PBEsol predicts that orthorhombic Re4Ta3Si (Pmmm) has a formation energy of -0.32 eV/atom. GW (G₀W₀@PBE) gives trigonal SnHfSe4 (P-3m1) a calculated band gap of 1.14 eV.